DFT results

We ran DFT-r2SCAN on CaScPt2Ga2 (P-3m1) and found that its L* value is 77, its color coordinate a* is 9, its CIELAB b* (+ yellow, − blue) is 7 and its metric chroma C*_ab is 11.
When Ga2Sc (Cmmm, no. 65) is calculated with DFT-r2SCAN, the L* value is 82, the color coordinate a* is 1, the CIELAB b* (+ yellow, − blue) is 2 and the metric chroma C*_ab is 2.
When Ag2Ca2Ge (C2/m, no. 12) is calculated with DFT-r2SCAN, the L* value is 76, the color coordinate a* is -1, the CIELAB b* (+ yellow, − blue) is 0.00 and the metric chroma C*_ab is 1.
When Ag2Ca8Pd3 (Cmmm, no. 65) is calculated with DFT-r2SCAN, the L* value is 86, the color coordinate a* is -2, the CIELAB b* (+ yellow, − blue) is 8 and the metric chroma C*_ab is 8.
When AuCu2Pt (Pmmm, no. 47) is calculated with DFT-r2SCAN, the L* value is 83, the color coordinate a* is 0.00, the CIELAB b* (+ yellow, − blue) is 5 and the metric chroma C*_ab is 5.
When Cu4P10Si (R3m, no. 160) is calculated with DFT-r2SCAN, the L* value is 71, the color coordinate a* is 0.00, the CIELAB b* (+ yellow, − blue) is 1 and the metric chroma C*_ab is 1.
When CuSc2 (Pnma, no. 62) is calculated with DFT-r2SCAN, the L* value is 75, the color coordinate a* is 4, the CIELAB b* (+ yellow, − blue) is 4 and the metric chroma C*_ab is 6.
When Ag6AuBi (P4/mmm, no. 123) is calculated with DFT-r2SCAN, the L* value is 87, the color coordinate a* is 3, the CIELAB b* (+ yellow, − blue) is 8 and the metric chroma C*_ab is 9.
When ordered NiTe0.5Se0.5 (Amm2, no. 38) is calculated with DFT-r2SCAN, the L* value is 79, the color coordinate a* is -2, the CIELAB b* (+ yellow, − blue) is 11 and the metric chroma C*_ab is 11.
We ran DFT-r2SCAN on FeSb2Sc6 (P-62m, no. 189) and found that its L* value is 72, its color coordinate a* is 2, its CIELAB b* (+ yellow, − blue) is 3 and its metric chroma C*_ab is 4.
We ran DFT-r2SCAN on Au3Pt2Zn4 (C2/m, no. 12) and found that its L* value is 84, its color coordinate a* is 0.00, its CIELAB b* (+ yellow, − blue) is 17 and its metric chroma C*_ab is 17.
We ran DFT-r2SCAN on ZrSnSb (Fddd) and found that its L* value is 78, its color coordinate a* is 0.00, its CIELAB b* (+ yellow, − blue) is 0.00 and its metric chroma C*_ab is 0.00.
When CrFeTa2 (Cmcm, no. 63) is calculated with DFT-r2SCAN, the L* value is 81, the color coordinate a* is 0.00, the CIELAB b* (+ yellow, − blue) is 3 and the metric chroma C*_ab is 3.
When Ba2MgAu4Sb3 (P-4m2) is calculated with r2SCAN+rVV10, the L* value is 77, the color coordinate a* is -1, the CIELAB b* (+ yellow, − blue) is 2 and the metric chroma C*_ab is 3.
When TiRh4Zn3 (I4/mmm) is calculated with DFT-r2SCAN, the L* value is 78, the color coordinate a* is 1, the CIELAB b* (+ yellow, − blue) is -2 and the metric chroma C*_ab is 3.
When LaSe2Y (R3m, no. 160) is calculated with r2SCAN+rVV10, the L* value is 60, the color coordinate a* is 13, the CIELAB b* (+ yellow, − blue) is 16 and the metric chroma C*_ab is 21.
We ran DFT-r2SCAN on HfIrRhZr (F-43m, no. 216) and found that its L* value is 66, its color coordinate a* is 15, its CIELAB b* (+ yellow, − blue) is 2 and its metric chroma C*_ab is 15.
When AlBaGe (P6_3/mmc, no. 194) is calculated with DFT-r2SCAN, the L* value is 70, the color coordinate a* is -2, the CIELAB b* (+ yellow, − blue) is 7 and the metric chroma C*_ab is 7.
When Cu15ZnAl4 (P4/mmm) is calculated with DFT-r2SCAN, the L* value is 79, the color coordinate a* is 28, the CIELAB b* (+ yellow, − blue) is 8 and the metric chroma C*_ab is 29.
When CoFeP (P-62m, no. 189) is calculated with DFT-r2SCAN, the L* value is 78, the color coordinate a* is 4, the CIELAB b* (+ yellow, − blue) is 3 and the metric chroma C*_ab is 5.
We ran DFT-r2SCAN on MgYZr (Pmmn, no. 59) and found that its L* value is 84, its color coordinate a* is -1, its CIELAB b* (+ yellow, − blue) is 2 and its metric chroma C*_ab is 2.
We ran r2SCAN+rVV10 on AgPd3Te6 (R3) and found that its L* value is 85, its color coordinate a* is -3, its CIELAB b* (+ yellow, − blue) is 3 and its metric chroma C*_ab is 4.
We ran DFT-r2SCAN on Ba2CuGe4Pd3 (P-4m2, no. 115) and found that its L* value is 82, its color coordinate a* is -3, its CIELAB b* (+ yellow, − blue) is 22 and its metric chroma C*_ab is 23.
When KSrPd4 (F-43m) is calculated with DFT-r2SCAN, the L* value is 78, the color coordinate a* is -1, the CIELAB b* (+ yellow, − blue) is 0.00 and the metric chroma C*_ab is 1.